Ga₁₅ReN₁₆ (I-43m)
functional: r²SCANh
density: 6.60 g/cc
energy relative to the most stable decomposition products: 136 meV per atom

ScIn2GaO6 (R3)
functional: r2SCAN
formation energy per atom: -2.36 eV per atom

ReAu₂AlSi (P4/nmm)
functional: r2SCAN
average volume per atom: 15.1 Å^3/atom

ZnSi3C2N2 (Pmn21)
functional: r²SCANh
average volume per atom: 10.2 Å^3/atom

NiIn₃ (P-3m1)
functional: r2SCAN
magnetization M: 0.00 μB per atom

CsMgTeF (P-42m)
functional: HSE06
calculated minimum direct band gap: 3.33 eV

scheelite-type barium molybdate
functional: r2SCAN
position of the hole polaron level relative to the valence band edge: 2.11 eV
self-trapping energy for holes: 0.67 eV

HfRuIrIn (P6₃mc), Hᵢ
functional: r2SCAN
binding energy (BE) of one additional H atom: 0.41 eV
volume change on inserting one H atom: 1.7 Å^3
net spin moment change of the simulation cell after inserting one hydrogen atom: -2.95 Bohr magnetons

ZrCoP (P-62m)
functional: r2SCAN
average volume per atom: 14.0 Å^3/atom

RhTi₃Se₆(0001) (R-3)
functional: r2SCAN
remark: on (0001), next to Rh
ΔE‡_diss(H₂*, r²SCAN): 0.29 eV
E_ads(dissociated H₂, adjacent fragments, r2SCAN): -0.21 eV
r2SCAN transition-state energy for H₂ dissociation: -0.08 eV

Ti₅GeC₂N₂ (R-3m)
functional: r²SCAN, for its lowest face
surface energy γ: 1.50 J m⁻²
work function: 3.54 eV

Zn2InAsSe2 (Imm2), (010) surface
functional: r²SCAN+rVV10
ionization potential: 5.38 eV